Computed values

1. As2Se3 (C2/m), gold at the arsenic position, on the 4i site with 3 Se neighbours at a mean 2.47 Å: r2SCAN+rVV10 with HSE06 band edges (remark: a lower state may be missing; spin-orbit coupling matters here, and is left out; less sure for a partly filled d or f shell; this method missed its lab check) transition level above valence band (0/-2) 0.36 eV, transition level below conduction band (0/-2) 0.70 eV
2. α-cristobalite SiO2(101) with a single-silanol density of 4.9 nm⁻², reaction Ta-O-H* + SiCl4 → Ta-O-SiCl3* + HCl (next cycle's ligand exchange; following O-H* + TaCl5 → O-TaCl4* + HCl and then O-TaCl4* + H2O → O-TaCl3(OH)* + HCl and then O-TaCl3(OH)* + H2O → O-TaCl2(OH)2* + HCl and then O-TaCl2(OH)2* + H2O → O-TaCl(OH)3* + HCl and then O-TaCl(OH)3* + H2O → O-Ta(OH)4* + HCl; the grafted Ta is bonded to one O and one OH of the surface), 1.63 nm² cell: r2SCAN+rVV10 (remark: not checked against measurements) adsorption energy before reaction (negative if bound) -0.61 eV, reaction energy (from the separated reactants to the separated products) -0.45 eV, reaction energy (from the separated reactants to the separated products, at the best site found) -0.70 eV, reaction energy (from the separated reactants to the adsorbed products, before desorption) -0.80 eV, desorption energy of the gaseous product 0.35 eV
3. zinc blende GaAs, defect pair of hydrogen at an interstitial site and antisite gallium on the arsenic sublattice, charge 0, spin 1/2, about Cs symmetry, nucleus: Ga with 3 As at 2.43 to 2.45 Å, 1 Ga at 2.57 Å and 1 H at 2.74 Å, 2.57 Å from the atom with the most spin: DD-PBE0 on HSE06 geometries net spin on the atom (in its Voronoi cell) 0.181 electrons
4. AlN(10-10), with one NH2 on each top Al and one H on each top N, F atom (in F5W; bonded to W; accepting 2 H bonds from N; one of 4 alike) of reacted WF6 (split into F5H2NW (with NH2 from the slab, on N) and F (on Al)), coverage 1.08 per nm²: PBEsol ΔSCF on r2SCAN+rVV10 geometries (remark: not checked against measurements; other products may be lower) core-level F 1s binding-energy shift (relative to F bonded to W in gaseous WF6) -4.17 eV
5. (0001) face of beta-Si3N4 bearing 6.0 NH2 and 6.0 NH species per square nanometre, Cl atom (in Cl4H5HfN3Ta; bonded to Ta; Cl-Ta 2.40 Å) of the adsorbed product of the step Hf-N-H* + TaCl5 → Hf-N-TaCl4* + HCl (earlier: HfCl4 binds at N-H and loses Cl as HCl, then NH3 replaces the grafted group's Cl with NH2, releasing HCl (three times)), coverage 0.67 per nm²: HSE06 ΔSCF on r2SCAN+rVV10 geometries (remark: not checked against measurements; the product may have lower forms) core-level Cl 2p3/2 binding-energy shift (relative to Cl bonded to Ta in gaseous TaCl5, a mean over 5 such atoms) -4.74 eV
6. reaction Al(CH3)3* → Al(CH3)2* + CH3* on Al-terminated γ-TiAl(110) precovered with 17.5 Al per nm², 1.37 nm² cell: optB88-vdW//rev-vdW-DF2 (remark: the same calculation in rev-vdW-DF2 missed its lab check on clean surfaces' barriers) energy of the transition state relative to the gas-phase reactant -0.86 eV, energy of the transition state less that on the clean surface, both relative to the gas 0.06 eV
7. Cl–Ge(100)(2×1) with one Ge–Cl bond per dimer atom, N atom (in C8H24HfN4; bonded to 2 C and Hf; one of 3 alike) of reacted Hf(NMe2)4 (turned into C8H24ClHfN4 (with Cl from the slab, on Ge)), coverage 0.78 per nm²: PBEsol ΔSCF on r2SCAN+rVV10 geometries (remark: not checked against measurements; other products may be lower) core-level N 1s binding-energy shift (relative to N bonded to 2 C and Hf in gaseous Hf(NMe2)4) -0.20 eV
8. monoclinic ZrO2 (P21/c), defect pair of silicon at the zirconium position and hafnium at the zirconium position, charge -1, spin 1/2, about C1 symmetry, nucleus: O with 3 Zr at 2.08 to 2.18 Å, 2.69 Å from the atom with the most spin: r2SCAN on HSE06 geometries quadrupole coupling eQVzz/h of ¹⁷O 0.81 MHz, net spin on the atom (in its Voronoi cell) 0.036 electrons
9. cerium-doped anatase TiO2 (I41/amd), 3.12% Ti-site substitution, 9.1×10²⁰ cm⁻³, periodic array of neutral dopants, at the undoped r2SCAN lattice, no spin-orbit coupling: DFT-r2SCAN (remark: not checked against measurements) number of free carriers per dopant in the host's bands 0.00
10. amorphous In-Ga-Zn oxide (In:Ga:Zn = 5:1:3), In atom (with a share of the trapped electrons; neighbours O at 2.16, 2.29, 2.31, 2.32 and 2.43 Å; nearest metal In at 2.92 Å; 1.91 Å from the defect) at an O vacancy holding one H (charge -1; as H on metal; the missing O was bonded to 4 In; nearest metals In at 1.8 Å, In at 1.9 Å, In at 2.1 Å, In at 2.8 Å and Ga at 3.7 Å): r2SCAN ΔSCF (remark: not checked against measurements; a learned potential made the glass; it may ionize in a larger cell; metals trap two of the electrons, and in HSE06 such forms are almost never as stable as charge +1; without the cell's charged background, about 0.2 eV higher per unit of positive charge) core-level In 3d binding-energy shift (relative to its element's mean in the defect-free film) -0.39 eV
11. wurtzite ZnO, silver at the zinc position, charge -1, no free-carrier scattering, 1e20 defects/cm³, averaged over directions: HSE06 (partly with r2SCAN force constants) + T-matrix and Boltzmann transport (remark: the same calculation in r2SCAN missed its lab check on dopants that give free carriers; the defect's scattering is probably a little low) lattice thermal conductivity at 300 K (free paths limited by boundaries to 20 nm) 9.02 W/(m K), lattice thermal conductivity at 300 K (free paths limited by boundaries to 100 nm) 15.6 W/(m K), lattice thermal conductivity at 300 K (free paths limited by boundaries to 1000 nm) 22.5 W/(m K)
12. TaN (P-6m2), phosphorus at an interstitial site, P takes a site of N and pushes that atom out, under 1 bar each of PH3 and H2, if no compound forms: r2SCAN+rVV10 on rescaled r2SCAN geometries (remark: not checked against measurements; the small cell strains the interstitial, raising its energy) log10 of the solubility in P atoms per host atom (100 °C) -95.8, log10 of the solubility in P atoms per host atom (400 °C) -52.8, log10 of the solubility in P atoms per host atom (800 °C) -32.7
13. C on Ga's site with added H near the interface of Si3N4 on the polar faces of GaN, 0.5 Å into the GaN from interface 1, the Ga face, (0001), of GaN against Si3N4: DFT-HSE06 (remark: one site in one model; not checked against measurements) passivation reaction energy (negative if exothermic) exchanging atoms with H2 molecules (Fermi level at mid-gap of GaN) -1.16 eV
14. Si3N4 on the polar faces of Al0.25Ga0.75N, Al atom (bonded to 4 N at 1.85 to 1.95 Å; 4.3 Å from the defect's centre; 1.3 Å into the Al0.25Ga0.75N from the interface at the N face (000-1) of Al0.25Ga0.75N) at interstitial H (charge +1; 5.1 Å into the Al0.25Ga0.75N from the interface at the N face (000-1) of Al0.25Ga0.75N) in a stack: r2SCAN ΔSCF on HSE06 geometries (remark: atoms' shifts narrowly missed their lab check; one small model of the interface; the frozen core made Al's shifts 12% off in test molecules) core-level Al 2p binding-energy shift (relative to the mean line inside the Al0.25Ga0.75N without the defect) 0.82 eV
15. adsorbate cyclo[CH2CH2CH2CH2CH2CH2] on a Ti5Si3(0001) slab with Si and Ti both in the terminating layer: optB88-vdW//rev-vdW-DF2 (remark: the same calculation in rev-vdW-DF2 missed its lab check; the program warned about an electronic state) adsorption energy (negative if bound) -0.78 eV, formation energy (against CH4(g) and H2(g)) 3.05 eV
16. bare tetragonal SrTiO3(001), TiO2-ended, ordered monolayer of the amine C10H6F17N (R-NH2 → RNH2*, R = 1H,1H,2H,2H-perfluorodecyl), 1.65 molecules per nm², 1 per cell: rev-vdW-DF2 (remark: this kind of calculation missed its lab check; such changes were mostly too negative) change in work function on coating (the step in the vacuum level, with no band bending) -1.05 eV
17. layered hexagonal (held flat) GaN with Mg on 8.33% of the cation sites and Hf on 8.33% of the cation sites, clamped to the wurtzite phase's (0001) plane at +2% biaxial strain, one quasi-random Ga40Mg4Hf4N48 cell: DFT (LDA) (remark: not checked against measurements) energy relative to the wurtzite film 338.1 meV per formula unit
18. InGaZnO4 (P2/m), osmium at the gallium position, Ga and Zn ordered in rows, charge 0, spin 3/2, about Cs symmetry, nucleus: Os with 5 O at 1.95 to 2.22 Å, part of the defect and with the most spin: DFT-HSE06 (remark: transition-metal guests' couplings missed their lab check; the orbital term is left out, and may be large; the isotropic part lacks core polarization; in a test radical the isotropic part was over 25% off the all-electron value) axial ¹⁸⁹Os hyperfine coupling b (A∥ = a + 2b) -31.8 MHz
19. Pd2Al3 (P-3m1), freestanding 0.42-nm-thick (11-20)-oriented thin film, 2 atomic layers, 300 K, current along [0001]: PBEsol + non-self-consistent spin-orbit coupling on rescaled r2SCAN geometries (remark: not checked against measurements) ballistic conductance per width (Fermi level shifted by -0.2 eV) 4.86 G₀/nm, ballistic conductance per width (Fermi level shifted by -0.1 eV) 5.38 G₀/nm, ballistic conductance per width (Fermi level shifted by +0.1 eV) 4.77 G₀/nm, ballistic conductance per width (Fermi level shifted by +0.2 eV) 4.16 G₀/nm
20. pristine Si(100) in the p(2×2) buckled-dimer reconstruction after an uptake of 1.7 H atoms nm⁻², recoil ejection of SiH from the surface, kick along the outward normal to the group SiH as a whole, which has 3 Si-Si bonds to the surface and whose Si lies 1.38 Å below the highest atom, 1.18 nm² cell at 0 K, one trajectory after a recoil of 9.505 eV: r2SCAN molecular dynamics force pulling the SiH back (at 6.91 fs) 3.52 eV/Å, force pulling the SiH back (at 14.36 fs) 4.57 eV/Å, force pulling the SiH back (at 23.42 fs) 3.98 eV/Å, force pulling the SiH back (at 32.84 fs) 1.81 eV/Å, force pulling the SiH back (at 44.25 fs) 1.31 eV/Å, force pulling the SiH back (at 58.58 fs) 1.22 eV/Å
21. Zn2SnO4 (P4122) with Sb on 12.5% of the Sn sites (1.5×10²¹ cm⁻³), periodic array of neutral dopants, at the undoped r2SCAN lattice, no spin-orbit coupling: HSE06 on r2SCAN geometries (remark: not checked against measurements) Fermi level above the conduction band edge (undoped host with as many electrons in jellium) 1.439 eV
22. amorphous Ga-Zn oxide (Ga:Zn = 2:1), O atom (bonded to 3 Ga; 2.83 Å from the defect) at an O vacancy with one H 2.3 Å away (charge -1; as H on metal; the missing O was bonded to 2 Ga and 1 Zn; the metals nearest to the vacant site are Zn at 1.2 Å, Ga at 1.7 Å, Ga at 2.5 Å, Ga at 3.0 Å and Ga at 3.1 Å): DFT-r2SCAN (remark: not checked against measurements; a learned potential made the glass; metals trap two of the electrons; without the cell's charged background, about 0.2 eV higher per unit of positive charge; with the core hole its sign may differ) initial-state O 1s binding-energy shift (relative to its element's mean in the defect-free film) 0.64 eV, initial-state O 1s binding-energy shift (relative to the same atom without the defect) 0.10 eV
23. (110) surface of diamond covered with hydrogen except at the reaction site, reaction H(g) + F* → HF(g) (abstraction by a radical) at a surface C atom, a neighbouring C bears H, 1.07 nm² cell: rev-vdW-DF2//r2SCAN+rVV10 (remark: not checked against measurements) adsorption energy before reaction (negative if bound) -0.08 eV, reaction energy (from the separated reactants to the separated products) -1.24 eV, reaction energy (from the separated reactants to the adsorbed products, before desorption) -1.28 eV, desorption energy of the gaseous product 0.04 eV
24. elementary step *SiClI2 → *SiClI + *I over Sc/Si-terminated ScSi(010) (lattice parameters ordered c < a < b): optB88-vdW//rev-vdW-DF2 (remark: not checked against measurements) reaction energy (each species adsorbed separately) -0.99 eV
25. reaction SiCl4* → SiCl3* + Cl* on Si-terminated NiSi2(111) precovered with 8.7 Cl per nm², 1.15 nm² cell: harmonic transition-state theory on rev-vdW-DF2 (remark: this method missed its lab check on clean surfaces' barriers; the surface itself rearranges; the barrier may be too high, as the path starts above the reactants' lowest state; the layer rearranges into a higher form than its reference, and a lower one may exist; the barrier may be too low, as DFT didn't follow the whole path; may be too fast, as any rise to the separated fragments isn't counted) log10 of the forward rate constant in s⁻¹ (200 °C) -18.5, log10 of the forward rate constant in s⁻¹ (300 °C) -13.1, log10 of the forward rate constant in s⁻¹ (400 °C) -9.2
26. amorphous InGaZnO_x (In/Ga/Zn molar ratio 3/2/1), O atom (bonded to 3 In and 1 Zn; 3.92 Å from the defect) at interstitial H (charge -1; as H on metal; nearest metals Zn at 1.7 Å, In at 1.8 Å, In at 2.6 Å, In at 3.3 Å and Ga at 3.7 Å): HSE06 on r2SCAN geometries (remark: such values missed their lab check; a learned potential made the glass; usually not the lowest form at this charge) quadrupole coupling C_Q of ¹⁷O 3.20 MHz
27. gas-phase dissociative ionization e⁻ + ScCl3(NMe3) → ScCl2(NMe3)⁺ + Cl + 2 e⁻: B2GP-PLYP-D3(BJ)//ωB97X-D3(BJ) (remark: not checked against measurements) thermochemical threshold energy at 0 K 11.30 eV
28. beta-Ga2O3 (C2/m), N on O's site next to a vacancy of Ga, on the Ga site with 4 O neighbours at a mean 1.84 Å and the O site with 3 Ga neighbours at a mean 1.87 Å, net spin 1 μB at charge +1 and 2 μB at charge 0, in a metastable form at charge +1: HISS (remark: it has rearranged away from the named sites; the same atoms are lower as another defect; one charge is never the lowest (negative U); such values missed their lab check) relaxation energy (charge +1, from the geometry of charge 0) 2.58 eV
29. initially bare In0.5Ga0.5As(110), after adsorbing 8.2 Cl per nm², 1.46 nm² cell: r2SCAN+rVV10 (remark: a rebuilt layer, which a real surface needn't reach; from a provisional projection; the alloy is an ordered stand-in) mean ICOHP of the intact back bonds to As before the modification (lifted surface In bonded to 3 Cl of the added atoms) -4.68 eV, mean ICOHP of the intact back bonds to As after the modification (lifted surface In bonded to 3 Cl of the added atoms) -4.73 eV
30. crystalline ZnSe (F-43m) containing 6.25 Cl_Se impurities per hundred Se sites (1.4×10²¹ cm⁻³), periodic array of neutral dopants, at the undoped r2SCAN lattice, no spin-orbit coupling: DFT-r2SCAN (remark: the same calculation in HSE06 missed its lab check; the sampled k-points may miss some valleys) Fermi level above the valence band edge 3.147 eV, rise of the absorption edge 1.423 eV, optical effective mass of the electrons 0.421 m_e, unscreened plasma energy 2.12 eV
31. H2O2/NH3 oxidation of the Ge-Ge bond in Ge(GeH3)2(OH)-GeH3, a cluster model of germanium, in water, 3 further explicit waters, etchant at 1 mol/L, its parts already together, an alternative to the lowest path found, one-step oxidation: PBE0-D3(BJ)/SMD//B3LYP-D4 (remark: this method missed its lab check; ωB97M-V's barriers for Ge and SiGe are far above those from measured etch rates) Gibbs energy barrier at 25 °C (largest rise from the reactants or any minimum reached first) 93.8 kJ/mol
32. alpha-Al2O3 (R-3c), defect pair of a native oxygen interstitial and lanthanum at the aluminum position, charge +2, spin 1, about C1 symmetry, nucleus: O with 3 Al at 1.85 to 1.94 Å, 1 O at 2.10 Å and 1 La at 2.25 Å, 2.1 Å from the atom with the most spin: PBEsol on HSE06 geometries isotropic ¹⁷O hyperfine coupling a -25.8 MHz, axial ¹⁷O hyperfine coupling b (A∥ = a + 2b) -25.2 MHz, quadrupole coupling eQVzz/h of ¹⁷O -4.10 MHz, net spin on the atom (in its Voronoi cell) 0.312 electrons